First-principles data

| compound | system | method | remark | result |
|---|---|---|---|---|
| amorphous In-Ga-O with In:Ga = 2:1 | O atom (bonded to 2 In and 1 Ga; 3.04 Å from the defect) at an O vacancy holding one H (charge -1; as H on metal; the missing O was bonded to 1 In and 2 Ga; nearest metals Ga at 1.8 Å, Ga at 2.0 Å, In at 2.4 Å, Ga at 2.8 Å and In at 3.1 Å) | HSE06 on r2SCAN geometries | such values missed their lab check; a learned potential made the glass; it may ionize in a larger cell; metals trap two of the electrons, and in HSE06 such forms are almost never as stable as charge +1; the sign means little, as η is near 1 | ¹⁷O quadrupolar coupling constant C_Q 5.37 MHz |
| amorphous In-Ga-Zn-O (In:Ga:Zn = 10:1:1) | O atom (bonded to 4 In; 2.90 Å from the defect) at interstitial H (charge -1; as a hydroxyl; nearest metals In at 2.6 Å, In at 2.6 Å, In at 2.7 Å, In at 2.8 Å and In at 3.1 Å) | HSE06 on r2SCAN geometries | such values missed their lab check; a learned potential made the glass; it may ionize in a larger cell; metals trap two of the electrons, and in HSE06 such forms are almost never as stable as charge +1 | ¹⁷O quadrupolar coupling constant C_Q 2.73 MHz |
| amorphous Ga-Zn oxide (Ga:Zn = 5:1) | O atom (bonded to 2 Ga and 1 Zn; 3.32 Å from the defect) at an O vacancy holding one H (charge +1; as H on metal; the missing O was bonded to 3 Ga; nearest metals Ga at 1.6 Å, Ga at 2.0 Å, Ga at 3.0 Å, Ga at 3.1 Å and Zn at 3.3 Å) | r2SCAN | such values missed their lab check; a learned potential made the glass; includes a lasting rearrangement of the glass | ¹⁷O quadrupolar coupling constant C_Q 5.35 MHz; asymmetry η_Q of the quadrupole coupling tensor 0.47 |
| amorphous In-Ga-Zn-O (In:Ga:Zn = 1:1:2) | O atom (bonded to 1 In, 1 Ga and 1 Zn; 3.59 Å from the defect) at interstitial H (charge +1; as a hydroxyl; nearest metals Ga at 2.4 Å, Zn at 2.5 Å, Ga at 2.7 Å, Zn at 2.8 Å and In at 2.9 Å) | LAK on r2SCAN geometries | such values missed their lab check; a learned potential made the glass | ¹⁷O quadrupolar coupling constant C_Q 4.49 MHz |
| amorphous Ga-Zn oxide (Ga:Zn = 1:5) | O atom (bonded to 1 Ga and 2 Zn; 3.57 Å from the defect) at interstitial H (charge -1; as H on metal; nearest metals Zn at 1.7 Å, Zn at 2.0 Å, Zn at 2.4 Å, Zn at 2.5 Å and Zn at 2.9 Å) | r2SCAN | such values missed their lab check; a learned potential made the glass; usually not the lowest form at this charge; the sign means little, as η is near 1 | ¹⁷O quadrupolar coupling constant C_Q 4.15 MHz; asymmetry η_Q of the quadrupole coupling tensor 0.95 |
| amorphous In-Ga-O with In:Ga = 1:1 | O atom (of a hydroxyl; neighbours In at 2.22 Å (which has 5 O), In at 2.23 Å (5 O), In at 2.23 Å (6 O); H at 1.019 Å; 1.02 Å from the defect) at interstitial H (charge +1; as a hydroxyl; nearest metals Ga at 2.4 Å, In at 2.6 Å, In at 2.6 Å, In at 2.7 Å and In at 2.9 Å) | HSE06 on r2SCAN geometries | such values missed their lab check; a learned potential made the glass | ¹⁷O quadrupolar coupling constant C_Q -3.30 MHz; asymmetry η_Q of the quadrupole coupling tensor 0.84 |
| amorphous Ga-Zn-O with Ga:Zn = 1:1 | O atom (bonded to 2 Ga and 1 Zn; 3.09 Å from the defect) at an O vacancy holding one H (charge +1; as H on metal; the missing O was bonded to 1 Ga and 3 Zn; nearest metals Zn at 1.9 Å, Zn at 1.9 Å, Ga at 2.0 Å, Zn at 2.4 Å and Zn at 3.7 Å) | LAK on r2SCAN geometries | such values missed their lab check; a learned potential made the glass | ¹⁷O quadrupolar coupling constant C_Q 5.92 MHz |
| amorphous In-Ga-O with In:Ga = 1:2 | O atom (bonded to 3 Ga at 1.84 to 1.89 Å), no defects, quench #3 | r2SCAN with semicore states | such values missed their lab check; a learned potential made the glass | ¹⁷O quadrupolar coupling constant C_Q 6.48 MHz |
| amorphous In-Ga-Zn-O (In:Ga:Zn = 3:1:1) | O atom (bonded to 2 In, 1 Ga and 1 Zn; 2.32 Å from the defect) at interstitial H (charge +1; as a hydroxyl; nearest metals In at 2.6 Å, In at 2.6 Å, In at 2.6 Å, Ga at 2.7 Å and In at 2.8 Å) | HSE06 on r2SCAN geometries | such values missed their lab check; a learned potential made the glass; includes a lasting rearrangement of the glass | ¹⁷O quadrupolar coupling constant C_Q -3.13 MHz |
| amorphous In-Ga-Zn oxide (In:Ga:Zn = 1:1:4) | O atom (bonded to 2 In and 1 Zn; 2.96 Å from the defect) at an O vacancy with one H 3.6 Å away (charge -1; as H on metal; the missing O was bonded to 2 In and 2 Zn; the metals nearest to the vacant site are In at 1.8 Å, In at 2.1 Å, Zn at 2.3 Å, Zn at 2.4 Å and In at 3.5 Å) | HSE06 on r2SCAN geometries | such values missed their lab check; a learned potential made the glass; it may ionize in a larger cell; metals trap two of the electrons, and in HSE06 such forms are almost never as stable as charge +1 | ¹⁷O quadrupolar coupling constant C_Q 5.64 MHz |
| amorphous In-Ga-Zn-O (In:Ga:Zn = 1:3:6) | O atom (neighbours Ga at 1.86 Å (which has 5 O), Zn at 1.87 Å (4 O), Zn at 1.91 Å (4 O); 2.98 Å from the defect) at an O vacancy (charge +2; the missing O was bonded to 1 Ga and 3 Zn; nearest metals Zn at 1.7 Å, Ga at 2.3 Å, Ga at 2.6 Å, Zn at 2.8 Å and Zn at 2.8 Å) | LAK on r2SCAN geometries | such values missed their lab check; a learned potential made the glass; includes a lasting rearrangement of the glass | ¹⁷O quadrupolar coupling constant C_Q 5.04 MHz; asymmetry η_Q of the quadrupole coupling tensor 0.49 |
| amorphous In-Ga-O with In:Ga = 3:1 | O atom (neighbours In at 2.12 Å (which has 5 O), In at 2.12 Å (6 O), In at 2.18 Å (5 O); 2.54 Å from the defect) at an O vacancy holding one H (charge +1; as H on metal; the missing O was bonded to 3 In and 1 Ga; nearest metals Ga at 2.0 Å, In at 2.1 Å, In at 2.2 Å, In at 2.4 Å and In at 3.6 Å) | r2SCAN | such values missed their lab check; a learned potential made the glass | ¹⁷O quadrupolar coupling constant C_Q 5.09 MHz; asymmetry η_Q of the quadrupole coupling tensor 0.78 |
| amorphous Ga-Zn-O with Ga:Zn = 2:1 | O atom (bonded to 2 Ga and 1 Zn; 3.17 Å from the defect) at interstitial H (charge -1; as H on metal; nearest metals Ga at 1.6 Å, Zn at 1.9 Å, Ga at 3.0 Å, Ga at 3.3 Å and Ga at 3.6 Å) | r2SCAN | such values missed their lab check; a learned potential made the glass; usually not the lowest form at this charge; includes a lasting rearrangement of the glass | ¹⁷O quadrupolar coupling constant C_Q 4.65 MHz; asymmetry η_Q of the quadrupole coupling tensor 0.51 |
| amorphous In-Zn-O with In:Zn = 1:2 | O atom (bonded to 2 In and 2 Zn; 2.73 Å from the defect) at interstitial H (charge -1; as a hydroxyl; nearest metals Zn at 2.4 Å, Zn at 2.5 Å, Zn at 2.5 Å, Zn at 2.5 Å and In at 3.1 Å) | LAK on r2SCAN geometries | such values missed their lab check; a learned potential made the glass; it may ionize in a larger cell; metals trap two of the electrons, and in HSE06 such forms are almost never as stable as charge +1; includes a lasting rearrangement of the glass | ¹⁷O quadrupolar coupling constant C_Q -1.82 MHz |
| amorphous In-Zn-O with In:Zn = 2:1 | O atom (bonded to 3 In; 2.80 Å from the defect) at an O vacancy holding one H (charge +1; as H on metal; the missing O was bonded to 2 In and 2 Zn; nearest metals Zn at 2.2 Å, Zn at 2.3 Å, In at 2.3 Å, In at 2.6 Å and In at 3.0 Å) | HSE06 on r2SCAN geometries | such values missed their lab check; a learned potential made the glass | ¹⁷O quadrupolar coupling constant C_Q 5.84 MHz |
| amorphous In-Ga-O with In:Ga = 1:5 | O atom (bonded to 3 Ga at 1.88 to 1.91 Å), no defects, quench #3 | r2SCAN with semicore states | such values missed their lab check; a learned potential made the glass | ¹⁷O quadrupolar coupling constant C_Q 7.52 MHz |
| amorphous In-Ga-Zn oxide (In:Ga:Zn = 2:3:1) | O atom (bonded to 4 In; 2.59 Å from the defect) at an O vacancy holding one H (charge +1; as H on metal; the missing O was bonded to 3 In and 1 Ga; nearest metals In at 2.3 Å, In at 2.4 Å, Ga at 2.4 Å, In at 2.5 Å and Ga at 2.8 Å) | r2SCAN | such values missed their lab check; a learned potential made the glass; the sign means little, as η is near 1 | ¹⁷O quadrupolar coupling constant C_Q -2.58 MHz; asymmetry η_Q of the quadrupole coupling tensor 0.92 |
| amorphous In-Ga-Zn-O (In:Ga:Zn = 2:1:3) | O atom (bonded to 2 In and 1 Ga at 1.83 to 2.15 Å), no defects, quench #5 | LAK on r2SCAN geometries | such values missed their lab check; a learned potential made the glass | ¹⁷O quadrupolar coupling constant C_Q 3.06 MHz |
| amorphous In-Ga-Zn-O (In:Ga:Zn = 4:2:3) | O atom (bonded to 3 In; 3.41 Å from the defect) at an O vacancy (charge 0; the missing O was bonded to 2 In and 2 Zn; nearest metals Zn at 1.8 Å, In at 1.9 Å, Zn at 2.1 Å, In at 2.4 Å and Ga at 3.4 Å) | r2SCAN | such values missed their lab check; a learned potential made the glass | ¹⁷O quadrupolar coupling constant C_Q 5.27 MHz; asymmetry η_Q of the quadrupole coupling tensor 0.30 |
| amorphous In-Ga-Zn-O (In:Ga:Zn = 2:1:2) | O atom (bonded to 3 In and 1 Zn; to 2 In, 1 Ga and 1 Zn without the defect; 2.14 Å from the defect) at an O vacancy holding one H (charge +1; as H on metal; the missing O was bonded to 3 In and 1 Zn; nearest metals In at 1.8 Å, Zn at 2.0 Å, In at 2.2 Å, Ga at 3.5 Å and Zn at 3.7 Å) | HSE06 on r2SCAN geometries | such values missed their lab check; a learned potential made the glass; includes a lasting rearrangement of the glass | ¹⁷O quadrupolar coupling constant C_Q 2.20 MHz |
| amorphous In-Ga-Zn oxide (In:Ga:Zn = 1:2:1) | O atom (bonded to 3 Ga at 1.85 to 2.05 Å), defect-free, quenched sample 8 | LAK on r2SCAN geometries | such values missed their lab check; a learned potential made the glass | ¹⁷O quadrupolar coupling constant C_Q 5.49 MHz |
| amorphous In-Ga-Zn-O (In:Ga:Zn = 4:1:1) | O atom (bonded to 3 In; 3.49 Å from the defect) at interstitial H (charge +1; as a hydroxyl; nearest metals In at 2.6 Å, In at 2.7 Å, In at 2.7 Å, In at 3.0 Å and In at 3.1 Å) | HSE06 on r2SCAN geometries | such values missed their lab check; a learned potential made the glass | ¹⁷O quadrupolar coupling constant C_Q 3.70 MHz |
| amorphous In-Ga-Zn-O (In:Ga:Zn = 3:2:1) | O atom (bonded to 2 In and 1 Ga; 3.35 Å from the defect) at an O vacancy holding one H (charge +1; as H on metal; the missing O was bonded to 1 In and 2 Ga; nearest metals Ga at 1.7 Å, Ga at 2.1 Å, In at 2.5 Å, Ga at 3.0 Å and Zn at 3.6 Å) | HSE06 on r2SCAN geometries | such values missed their lab check; a learned potential made the glass | ¹⁷O quadrupolar coupling constant C_Q 5.98 MHz |
| amorphous In-Ga-Zn-O (In:Ga:Zn = 5:1:6) | O atom (bonded to 1 In and 2 Zn; to 1 In, 1 Ga and 2 Zn without the defect; 3.86 Å from the defect) at interstitial H (charge +1; as a hydroxyl; nearest metals In at 2.6 Å, Zn at 2.7 Å, In at 2.8 Å, In at 2.8 Å and Ga at 2.9 Å) | HSE06 on r2SCAN geometries | such values missed their lab check; a learned potential made the glass | ¹⁷O quadrupolar coupling constant C_Q 5.48 MHz |
| amorphous In-Ga-Zn-O (In:Ga:Zn = 1:4:1) | O atom (bonded to 1 In, 1 Ga and 1 Zn; 2.82 Å from the defect) at interstitial H (charge -1; as H on metal; nearest metals Zn at 1.7 Å, In at 1.8 Å, Ga at 2.8 Å, Ga at 2.9 Å and Ga at 3.4 Å) | LAK on r2SCAN geometries | such values missed their lab check; a learned potential made the glass; usually not the lowest form at this charge | ¹⁷O quadrupolar coupling constant C_Q 3.28 MHz |
| amorphous In-Ga-Zn oxide (In:Ga:Zn = 1:3:2) | O atom (bonded to 1 In, 1 Ga and 1 Zn; 3.35 Å from the defect) at interstitial H (charge -1; as H on metal; nearest metals Ga at 1.8 Å, In at 1.9 Å, Ga at 3.1 Å, Ga at 3.3 Å and Ga at 3.3 Å) | HSE06 on r2SCAN geometries | such values missed their lab check; a learned potential made the glass; usually not the lowest form at this charge; includes a lasting rearrangement of the glass | ¹⁷O quadrupolar coupling constant C_Q 4.96 MHz |
| amorphous Ga-Zn-O with Ga:Zn = 1:2 | O atom (bonded to 1 Ga and 3 Zn; 3.03 Å from the defect) at interstitial H (charge -1; as a hydroxyl; nearest metals Zn at 2.2 Å, Zn at 2.4 Å, Zn at 2.4 Å, Zn at 2.4 Å and Zn at 2.7 Å) | r2SCAN | such values missed their lab check; a learned potential made the glass; metals trap two of the electrons, and in HSE06 such forms are almost never as stable as charge +1; includes a lasting rearrangement of the glass | ¹⁷O quadrupolar coupling constant C_Q -2.20 MHz; asymmetry η_Q of the quadrupole coupling tensor 0.61 |
| amorphous In2O3 | O atom (bonded to 4 In; 3.29 Å from the defect) at an O vacancy with one H 2.8 Å away (charge -1; as H on metal; the missing O was bonded to 4 In; the metals nearest to the vacant site are In at 1.8 Å, In at 2.1 Å, In at 2.1 Å, In at 2.6 Å and In at 3.7 Å) | LAK on r2SCAN geometries | such values missed their lab check; a learned potential made the glass; it may ionize in a larger cell; metals trap two of the electrons, and in HSE06 such forms are almost never as stable as charge +1; the sign means little, as η is near 1 | ¹⁷O quadrupolar coupling constant C_Q -2.46 MHz |
| amorphous In-Zn oxide (In:Zn = 5:1) | O atom (bonded to 4 In at 2.16 to 2.39 Å), defect-free, quenched sample 4 | LAK on r2SCAN geometries | such values missed their lab check; a learned potential made the glass | ¹⁷O quadrupolar coupling constant C_Q 2.42 MHz |
| amorphous In-Zn-O with In:Zn = 1:5 | O atom (bonded to 4 Zn; 2.93 Å from the defect) at an O vacancy holding one H (charge +1; as H on metal; the missing O was bonded to 4 Zn; nearest metals Zn at 1.9 Å, Zn at 2.0 Å, Zn at 2.1 Å, Zn at 2.1 Å and Zn at 3.5 Å) | r2SCAN | such values missed their lab check; a learned potential made the glass | ¹⁷O quadrupolar coupling constant C_Q 1.17 MHz; asymmetry η_Q of the quadrupole coupling tensor 0.71 |
| a-InGaZnO₄ obtained at a quenching rate of 3 K ps⁻¹ | O atom (bonded to 1 In, 1 Ga and 2 Zn; 3.58 Å from the defect) at interstitial H (charge -1; as H on metal; nearest metals In at 1.8 Å, Zn at 2.5 Å, Ga at 2.9 Å, In at 3.1 Å and Ga at 3.1 Å) | r2SCAN | such values missed their lab check; a learned potential made the glass; usually not the lowest form at this charge; includes a lasting rearrangement of the glass | ¹⁷O quadrupolar coupling constant C_Q -2.56 MHz; asymmetry η_Q of the quadrupole coupling tensor 0.78 |
| amorphous In-Zn-O with In:Zn = 1:3 | O atom (bonded to 2 In and 2 Zn; 4.00 Å from the defect) at interstitial H (charge -1; as H on metal; nearest metals Zn at 1.6 Å, In at 1.9 Å, Zn at 2.7 Å, Zn at 3.0 Å and Zn at 3.1 Å) | r2SCAN | such values missed their lab check; a learned potential made the glass; usually not the lowest form at this charge | ¹⁷O quadrupolar coupling constant C_Q 3.58 MHz; asymmetry η_Q of the quadrupole coupling tensor 0.20 |